Calculations on Mg2YNi2 [No. 139] with GGA-PBEsol yield a bulk modulus B0 of 78 GPa.

Calculations on CrIrTe [Cmcm] with rVV10 yield a bulk modulus B0 of 57 GPa.

Calculations on Mn3FeNi2Al6 [Cmmm] with GGA-PBEsol yield a bulk modulus B0 of 159 GPa.

Calculations on CdAt2 [No. 122] with PET-MAD-S 1.6 (machine-learned potential) yield a bulk modulus B0 of 13 GPa.

With PET-OMAD-S (machine-learned potential), we obtain for Ga7AlSb8 [No. 160] a bulk modulus B0 of 48 GPa.

With GGA-PBEsol, we obtain for Ag4SSe [No. 99] a bulk modulus B0 of 28 GPa.

With GGA-PBEsol, we obtain for Rb2Na2STe [No. 99] a bulk modulus B0 of 20 GPa.

With SevenNet-0 (machine-learned potential), we obtain for SrScPt2Zn [No. 119] a bulk modulus B0 of 82 GPa.

With GGA-PBEsol, we obtain for RbCd5 [No. 191] a bulk modulus B0 of 33 GPa.

Calculations on Na2YAgI5Br [No. 1] with HSE yield a bulk modulus B0 of 11 GPa.

With Hartree-Fock, we obtain for NaPt2Se3 [No. 166] (remark: doubtful: it relaxed to a cell whose proportions differ from the given one's by over 8%) a bulk modulus B0 of 32 GPa.

With PET-OMat-S (machine-learned potential), we obtain for LaCd5 [No. 191] a bulk modulus B0 of 54 GPa.

Calculations on HfZr2Ga3Al6 [No. 69] with MACE-MPA-0 (machine-learned potential) yield a bulk modulus B0 of 101 GPa.

With DFT-LDA, we obtain for RhAl3 [No. 223] a bulk modulus B0 of 151 GPa.

With GGA-PBEsol, we obtain for SrLaSi2 [No. 63] a bulk modulus B0 of 53 GPa.

With PET-OMat-S (machine-learned potential), we obtain for Ta2TiMo9 [No. 71] a bulk modulus B0 of 229 GPa.